Computed values

TiSiO4 (Pnc2), -2% biaxial strain in the (001) plane by DFT (PBE) -> volume 8.9 Å³ per atom
zinc metagermanate ilmenite by PET-MAD-S 1.6 (machine-learned potential) -> volume 9.9 Å³ per atom